Relaxed structures from a DFT study of interstitial Cu at the perfect screw dislocation in GaAs (F-43m)

They can include metastable forms and reference structures, such as a clean host or a free molecule. Learned potentials proposed many of the starting structures, and made any amorphous part.

The defect in the dipole's cell (As288CuGa288, charge -3), relaxed in r2SCAN:
577
Lattice="21.2493 -19.6576 2.0034 20.655 19.6576 -2.0062 0 0 16.0337" pbc="T T T"
Ga 30.111 10.241 -0.947
As 13.837 9.356 -0.773
Ga 13.833 6.896 -0.7
As 27.777 9.473 -0.735
As 25.467 6.181 -0.553
Ga 16.153 10.179 -0.606
Ga 23.127 10.259 -0.559
As 16.151 12.634 -0.569
Ga 25.434 13.567 -0.576
As 18.509 6.115 -0.515
Ga 20.818 6.959 -0.489
As 20.813 9.415 -0.529
As 23.12 12.715 -0.497
Ga 18.461 13.473 -0.47
Ga 18.533 3.66 -0.376
As 18.434 15.926 -0.322
Ga 20.735 16.779 -0.282
Ga 33.787 0.324 -0.019
Ga 40.713 0.395 0.035
As 20.642 19.228 -0.016
Ga 5.729 0.476 0.109
As 25.697 -3.653 0.381
Ga 14.124 -2.961 0.383
As 5.684 2.928 0.388
Ga 28.008 -2.797 0.462
Ga 29.985 0.546 0.526
Ga 35.98 3.61 0.462
Ga 7.988 3.763 0.628
As 11.855 -3.869 0.749
As 33.677 2.753 0.659
As 7.992 6.215 0.726
As 30.408 -6.927 0.822
Ga 11.818 -6.285 0.801
Ga 31.285 6.963 0.93
Ga 10.33 6.951 1.041
As 10.337 9.412 0.963
As 31.293 9.421 1.009
As 9.465 -6.963 1.149
Ga 32.719 -6.13 1.188
As 28.934 6.271 1.243
Ga 12.67 10.177 1.193
As 32.698 -3.656 1.285
As 12.729 2.784 1.302
Ga 28.953 3.848 1.327
As 15.019 6.085 1.347
Ga 26.617 10.301 1.307
As 17.329 9.374 1.414
As 24.3 9.46 1.431
As 26.622 12.758 1.383
Ga 14.988 13.447 1.427
Ga 7.056 -2.763 1.541
Ga 15.032 3.624 1.494
As 21.991 6.157 1.524
Ga 17.331 6.917 1.464
Ga 24.302 7.003 1.455
Ga 19.641 10.213 1.475
As 19.634 12.668 1.524
Ga 21.944 13.513 1.531
As 4.748 -3.634 1.601
Ga 35.027 -2.927 1.597
As 26.661 2.909 1.597
As 10.7 -0.562 1.656
As 19.71 2.849 1.666
Ga 22.008 3.7 1.659
As 21.912 15.965 1.686
Ga 12.947 0.358 1.867
Ga 19.799 0.398 1.937
Ga 26.592 0.434 1.908
As 17.524 -0.462 1.979
As 34.92 -0.485 1.989
As 24.323 -0.394 1.986
Ga 2.261 0.436 2.02
Ga 37.231 0.367 2.042
As 6.918 -0.326 2.054
As 20.005 -16.811 2.305
Ga 22.31 -15.958 2.314
As 22.198 -3.694 2.286
Ga 17.574 -2.912 2.266
Ga 24.496 -2.834 2.321
As 22.286 -13.502 2.45
As 19.928 -6.994 2.446
Ga 22.235 -6.147 2.444
As 15.281 -3.767 2.397
As 37.175 2.81 2.413
Ga 4.535 3.726 2.41
Ga 17.63 -12.748 2.505
Ga 24.599 -12.661 2.52
As 24.596 -10.201 2.546
Ga 19.938 -9.449 2.497
Ga 15.288 -6.215 2.539
As 15.316 -13.586 2.617
As 17.625 -10.291 2.555
As 26.912 -6.892 2.598
As 29.264 -3.607 2.602
Ga 26.908 -9.348 2.673
Ga 10.634 -2.886 2.679
As 9.174 3.065 2.682
Ga 12.97 -9.475 2.778
As 12.978 -7.029 2.794
Ga 29.245 -6.079 2.771
Ga 32.473 3.657 2.786
Ga 9.02 0.655 2.943
As 32.474 6.121 2.868
Ga 29.972 0.661 3.035
As 11.523 6.119 3.107
Ga 30.115 10.279 3.066
As 33.926 -7.031 3.182
Ga 8.298 -6.074 3.218
Ga 11.535 3.654 3.203
As 13.847 9.36 3.236
Ga 31.566 -2.884 3.35
As 30.115 3.068 3.315
Ga 13.847 6.905 3.311
Ga 27.769 7.049 3.289
As 27.781 9.499 3.288
As 8.32 -3.607 3.395
Ga 16.16 10.182 3.402
As 16.162 12.636 3.438
Ga 25.434 13.562 3.43
As 18.507 6.114 3.494
As 25.462 6.198 3.457
Ga 20.816 6.958 3.519
As 20.812 9.414 3.481
Ga 23.125 10.258 3.452
As 23.12 12.712 3.513
Ga 18.471 13.477 3.537
As 36.23 -3.76 3.574
As 16.227 2.815 3.562
Ga 18.529 3.657 3.635
Ga 25.476 3.74 3.574
Ga 38.528 -2.912 3.707
Ga 3.559 -2.832 3.665
As 23.171 2.893 3.687
As 18.453 15.93 3.686
Ga 20.753 16.785 3.728
As 14.031 -0.493 3.946
As 27.862 -0.327 3.916
Ga 16.312 0.371 3.917
As 38.464 -0.462 3.977
As 3.397 -0.393 3.988
As 20.923 -0.426 3.985
Ga 23.19 0.442 3.955
Ga 40.753 0.395 4.027
As 20.683 19.235 3.995
Ga 5.669 0.431 4.076
Ga 33.883 0.361 4.119
As 23.476 -16.771 4.297
Ga 18.829 -16.005 4.346
As 18.731 -3.73 4.293
Ga 21.025 -2.875 4.256
Ga 18.758 -6.183 4.441
As 25.689 -3.635 4.388
Ga 14.085 -2.929 4.376
As 31.632 -0.549 4.382
As 5.72 2.905 4.388
As 18.805 -13.548 4.488
As 25.762 -13.474 4.53
Ga 21.118 -12.704 4.466
As 21.109 -10.246 4.504
Ga 23.423 -9.402 4.536
As 16.454 -7.025 4.537
As 23.413 -6.944 4.474
Ga 27.993 -2.765 4.45
Ga 35.985 3.628 4.482
Ga 16.458 -9.476 4.576
Ga 25.726 -6.095 4.561
Ga 14.145 -12.753 4.666
Ga 28.071 -12.634 4.703
As 14.145 -10.302 4.738
As 28.074 -10.185 4.702
As 11.761 -3.646 4.736
As 33.679 2.785 4.678
Ga 8.015 3.827 4.679
As 7.988 6.254 4.746
As 30.416 -6.966 4.834
Ga 11.776 -6.116 4.794
Ga 30.408 -9.422 4.922
Ga 31.278 6.962 4.938
As 10.343 9.402 4.976
As 31.287 9.422 5.013
Ga 10.338 6.942 5.056
As 9.463 -6.916 5.167
Ga 32.768 -6.288 5.177
Ga 12.68 10.147 5.219
As 32.809 -3.869 5.256
As 12.73 2.747 5.3
As 28.94 6.226 5.259
Ga 26.608 10.323 5.321
Ga 9.101 0.474 5.434
Ga 28.927 3.778 5.369
As 15.018 6.079 5.361
As 17.329 9.374 5.425
As 24.298 9.46 5.444
As 26.617 12.774 5.399
Ga 14.998 13.434 5.439
Ga 7.074 -2.794 5.541
Ga 15.017 3.613 5.507
As 21.984 6.159 5.536
Ga 17.328 6.916 5.475
Ga 24.295 7.001 5.471
Ga 19.641 10.216 5.485
As 19.639 12.673 5.536
Ga 21.951 13.522 5.542
As 4.757 -3.648 5.606
Ga 35.082 -2.954 5.594
As 26.625 2.935 5.595
As 19.7 2.849 5.68
Ga 22.002 3.703 5.673
As 21.931 15.976 5.699
Ga 26.647 0.484 5.845
Ga 12.802 0.282 5.889
Ga 19.749 0.396 5.944
As 17.471 -0.459 5.97
As 35.117 -0.514 5.995
As 6.878 -0.375 6.006
As 24.364 -0.38 5.972
Ga 37.365 0.363 6.039
Ga 2.32 0.432 6.058
As 20.011 -16.814 6.314
Ga 22.315 -15.967 6.325
As 22.195 -3.687 6.297
Ga 17.546 -2.908 6.267
Ga 24.493 -2.823 6.33
As 15.253 -3.754 6.393
As 37.194 2.801 6.414
Ga 4.555 3.714 6.393
As 22.29 -13.511 6.46
Ga 17.631 -12.739 6.518
Ga 24.604 -12.671 6.532
Ga 19.936 -9.443 6.508
As 19.924 -6.987 6.457
Ga 15.273 -6.201 6.54
Ga 22.233 -6.142 6.454
As 15.316 -13.571 6.632
As 17.624 -10.283 6.567
As 24.591 -10.215 6.555
As 26.9 -6.929 6.603
As 29.231 -3.663 6.572
As 9.164 2.803 6.611
Ga 26.909 -9.385 6.682
Ga 12.96 -9.454 6.76
As 12.956 -7.002 6.753
Ga 29.226 -6.118 6.768
Ga 32.429 3.633 6.812
Ga 10.652 -2.812 6.867
As 10.748 -0.4 6.887
As 32.455 6.104 6.876
As 31.605 -0.576 6.977
As 11.507 6.066 7.115
Ga 30.109 10.27 7.073
As 33.946 -7.073 7.211
Ga 8.289 -6.042 7.244
Ga 31.574 -3.019 7.153
Ga 11.465 3.58 7.166
As 30.09 2.928 7.316
Ga 13.828 6.876 7.325
Ga 27.761 7.057 7.277
As 13.839 9.335 7.263
As 27.773 9.498 7.288
As 8.317 -3.586 7.44
Ga 16.153 10.169 7.415
Ga 25.44 13.579 7.449
As 18.503 6.114 7.506
As 25.462 6.188 7.468
Ga 20.812 6.959 7.533
As 20.811 9.417 7.493
Ga 23.125 10.265 7.463
As 16.157 12.625 7.455
As 23.123 12.722 7.526
Ga 18.465 13.472 7.55
As 36.246 -3.774 7.591
As 16.215 2.8 7.579
Ga 18.511 3.655 7.648
Ga 25.481 3.728 7.614
Ga 38.542 -2.919 7.715
Ga 3.586 -2.824 7.679
As 23.17 2.89 7.699
As 18.448 15.925 7.702
Ga 20.748 16.782 7.735
As 27.678 -0.434 7.898
Ga 23.196 0.437 7.944
As 14.077 -0.498 7.977
As 38.523 -0.47 7.992
As 3.532 -0.379 8.013
As 20.909 -0.424 7.987
Ga 16.33 0.349 7.96
Ga 33.792 0.288 7.974
Ga 40.785 0.397 8.031
As 20.68 19.232 7.998
Ga 5.861 0.464 8.152
Ga 29.813 0.635 8.241
As 23.491 -16.773 8.308
As 18.714 -3.724 8.298
Ga 21.012 -2.873 8.263
Ga 18.838 -16.001 8.356
Ga 18.745 -6.177 8.45
As 25.675 -3.669 8.389
Ga 14.081 -2.929 8.401
As 5.711 2.911 8.406
As 18.809 -13.547 8.495
As 25.774 -13.483 8.542
Ga 21.119 -12.705 8.472
As 21.107 -10.25 8.51
Ga 23.419 -9.412 8.544
As 16.436 -7.016 8.544
As 23.403 -6.958 8.48
Ga 27.987 -2.835 8.454
Ga 35.971 3.589 8.477
Ga 16.445 -9.471 8.584
Ga 25.714 -6.119 8.564
Ga 8.047 3.645 8.62
Ga 14.127 -12.748 8.676
Ga 28.086 -12.65 8.745
As 14.124 -10.285 8.739
As 28.079 -10.197 8.726
As 33.658 2.723 8.66
As 8.021 6.131 8.748
As 30.414 -6.964 8.835
Ga 11.807 -6.198 8.811
As 11.806 -3.784 8.796
Ga 30.411 -9.422 8.931
Ga 31.286 6.964 8.947
As 10.337 9.394 8.984
As 31.291 9.421 9.02
Ga 10.338 6.926 9.055
As 9.465 -6.935 9.17
Ga 32.756 -6.237 9.152
As 32.77 -3.806 9.203
Ga 12.664 10.176 9.223
As 12.684 2.722 9.315
Ga 28.96 3.853 9.339
As 28.934 6.275 9.251
Ga 26.608 10.287 9.337
As 15.001 6.065 9.376
As 17.319 9.365 9.439
As 26.609 12.74 9.409
Ga 14.981 13.446 9.444
Ga 14.979 3.592 9.512
As 21.984 6.149 9.546
Ga 17.314 6.904 9.484
Ga 24.295 6.994 9.479
As 24.291 9.449 9.453
Ga 19.631 10.209 9.496
As 19.626 12.666 9.55
As 4.777 -3.623 9.632
Ga 35.063 -2.929 9.578
Ga 7.097 -2.729 9.591
As 26.674 2.894 9.6
Ga 21.936 13.513 9.552
As 19.696 2.842 9.689
Ga 21.999 3.691 9.685
As 21.906 15.966 9.713
As 10.551 -0.685 9.886
As 35.072 -0.485 9.941
Ga 12.77 0.257 9.897
Ga 26.595 0.414 9.9
As 17.472 -0.462 10.019
As 24.32 -0.402 9.996
Ga 2.31 0.43 10.026
Ga 19.761 0.392 9.977
Ga 37.342 0.356 10.003
As 7.021 -0.3 10.163
As 20.023 -16.812 10.321
Ga 22.326 -15.959 10.332
As 22.193 -3.697 10.299
Ga 17.552 -2.91 10.291
Ga 24.493 -2.841 10.336
As 15.256 -3.753 10.417
As 37.186 2.797 10.418
Ga 4.558 3.72 10.427
As 22.292 -13.504 10.467
Ga 17.621 -12.752 10.521
Ga 24.606 -12.671 10.535
Ga 19.931 -9.45 10.513
As 19.919 -6.995 10.459
Ga 22.228 -6.149 10.459
As 15.306 -13.597 10.627
As 17.618 -10.293 10.568
As 24.596 -10.211 10.561
As 26.907 -6.913 10.607
Ga 15.273 -6.2 10.564
As 29.248 -3.643 10.579
Ga 26.909 -9.367 10.687
As 31.96 -0.579 10.739
Ga 12.964 -9.461 10.79
As 12.961 -7.015 10.799
Ga 29.237 -6.101 10.771
Ga 29.891 0.672 10.766
As 9.18 2.971 10.762
Ga 32.484 3.634 10.794
Ga 10.642 -2.852 10.88
As 32.474 6.102 10.878
Ga 31.585 -2.944 11.142
As 11.522 6.103 11.134
Ga 30.111 10.244 11.084
As 33.917 -7.029 11.212
Ga 8.279 -6.089 11.245
Ga 11.515 3.628 11.211
Ga 9.174 0.585 11.329
As 30.136 3.026 11.3
Ga 13.835 6.911 11.336
Ga 27.779 7.009 11.317
As 13.832 9.375 11.273
As 27.779 9.463 11.31
Ga 16.15 10.186 11.424
Ga 25.421 13.552 11.448
As 8.309 -3.642 11.453
As 18.494 6.1 11.512
As 25.466 6.177 11.473
Ga 20.805 6.948 11.537
As 20.803 9.404 11.499
Ga 23.117 10.249 11.471
As 16.143 12.642 11.465
As 23.109 12.703 11.531
As 36.22 -3.761 11.588
As 16.196 2.788 11.58
Ga 25.494 3.719 11.587
Ga 18.454 13.479 11.56
Ga 38.52 -2.911 11.722
Ga 3.555 -2.832 11.681
As 23.184 2.882 11.704
Ga 18.503 3.64 11.655
As 18.425 15.933 11.713
Ga 20.727 16.786 11.748
As 27.91 -0.336 11.904
As 13.923 -0.508 12.035
As 38.48 -0.461 11.994
As 3.39 -0.393 12.025
As 20.949 -0.43 12.003
Ga 16.235 0.343 11.972
Ga 23.228 0.431 11.986
Ga 40.762 0.395 12.038
As 20.634 19.234 12.03
Ga 33.867 0.321 12.064
Ga 5.667 0.429 12.099
As 23.497 -16.775 12.311
As 18.736 -3.734 12.306
Ga 21.031 -2.878 12.274
Ga 18.831 -16.001 12.356
As 25.71 -3.634 12.393
Ga 14.081 -2.936 12.423
As 5.718 2.904 12.425
As 18.807 -13.545 12.5
As 25.773 -13.478 12.545
Ga 21.119 -12.7 12.478
As 21.109 -10.244 12.516
Ga 23.424 -9.4 12.547
As 16.452 -7.029 12.549
As 23.417 -6.942 12.485
Ga 18.759 -6.185 12.458
Ga 28.028 -2.769 12.452
Ga 35.974 3.607 12.49
Ga 16.455 -9.481 12.591
Ga 25.732 -6.091 12.567
Ga 14.142 -12.763 12.676
Ga 28.091 -12.658 12.705
As 14.143 -10.311 12.744
As 28.083 -10.199 12.712
As 33.668 2.754 12.692
Ga 8.01 3.836 12.695
As 30.41 -6.947 12.845
Ga 11.778 -6.199 12.845
As 11.788 -3.755 12.823
As 7.988 6.263 12.772
Ga 30.41 -9.408 12.932
Cu 31.482 -0.14 12.938
Ga 31.283 6.933 12.954
As 10.338 9.424 12.993
As 31.289 9.393 13.029
Ga 10.337 6.959 13.066
As 9.451 -6.959 13.182
Ga 32.741 -6.19 13.174
As 32.738 -3.75 13.227
Ga 12.657 10.217 13.24
As 28.961 6.155 13.279
Ga 26.604 10.294 13.335
As 12.7 2.723 13.356
Ga 28.969 3.684 13.419
As 15.005 6.063 13.379
As 17.321 9.367 13.441
As 26.601 12.743 13.412
Ga 7.053 -2.823 13.547
Ga 15.006 3.591 13.53
As 21.984 6.15 13.549
Ga 17.318 6.906 13.491
Ga 24.297 6.985 13.484
As 24.293 9.443 13.457
Ga 19.634 10.21 13.501
Ga 14.973 13.458 13.462
As 4.734 -3.656 13.631
Ga 35.046 -2.937 13.592
As 26.645 2.921 13.618
As 19.628 12.667 13.552
Ga 21.939 13.515 13.557
As 19.705 2.842 13.689
Ga 22.009 3.695 13.683
As 21.906 15.969 13.714
Ga 8.976 0.6 13.819
Ga 26.756 0.482 13.893
As 17.497 -0.475 13.972
As 35.07 -0.503 14.001
As 24.448 -0.381 14
Ga 19.771 0.39 13.954
Ga 37.328 0.361 14.04
As 6.785 -0.404 14.086
Ga 12.827 0.297 14.086
Ga 2.266 0.437 14.072
As 20.014 -16.812 14.324
Ga 22.318 -15.964 14.331
As 22.217 -3.686 14.31
Ga 17.568 -2.92 14.289
Ga 24.521 -2.826 14.345
As 15.276 -3.776 14.411
As 37.188 2.802 14.427
Ga 4.537 3.733 14.41
As 22.293 -13.506 14.471
Ga 17.627 -12.747 14.53
Ga 24.605 -12.661 14.54
Ga 19.939 -9.445 14.523
As 19.933 -6.989 14.47
Ga 22.243 -6.141 14.467
As 15.313 -13.585 14.642
As 17.626 -10.289 14.58
As 24.596 -10.204 14.566
As 26.908 -6.911 14.612
Ga 15.284 -6.225 14.562
As 29.241 -3.618 14.6
Ga 26.914 -9.37 14.683
As 9.148 2.916 14.713
Ga 12.97 -9.504 14.784
As 12.976 -7.062 14.784
Ga 29.23 -6.079 14.779
Ga 32.418 3.617 14.844
Ga 10.619 -3.015 14.895
As 32.457 6.09 14.897
As 10.683 -0.581 15.107
As 11.505 6.102 15.136
As 33.897 -6.977 15.244
Ga 31.567 -2.894 15.188
As 31.647 -0.48 15.19
Ga 11.48 3.631 15.207
Ga 8.275 -6.107 15.252
Ga 27.775 7.026 15.285
As 8.273 -3.653 15.448
As 30.113 2.841 15.413
As 36.196 -3.75 15.614
As 16.237 2.804 15.591
Ga 25.486 3.724 15.631
Ga 38.499 -2.909 15.74
Ga 3.554 -2.825 15.689
As 23.178 2.886 15.71
Ga 23.234 0.433 15.949
As 14.168 -0.517 16.019
As 38.428 -0.461 16.042
As 3.439 -0.382 16.035
As 20.946 -0.426 15.988
As 27.797 -0.378 16.009
Ga 16.41 0.364 15.96
As 23.476 -16.767 16.323
As 18.737 -3.732 16.313
Ga 21.033 -2.874 16.276
Ga 18.833 -16.002 16.365
As 18.809 -13.547 16.508
Ga 21.12 -12.703 16.484
As 21.112 -10.247 16.525
As 23.414 -6.949 16.497
Ga 18.76 -6.186 16.466
As 25.765 -13.465 16.555
Ga 16.452 -9.485 16.6
Ga 23.424 -9.404 16.558
As 16.452 -7.031 16.561
Ga 25.727 -6.105 16.579
Ga 14.131 -12.769 16.693
Ga 28.068 -12.605 16.746
As 28.075 -10.158 16.735
As 14.134 -10.309 16.765
Ga 30.411 -9.392 16.947
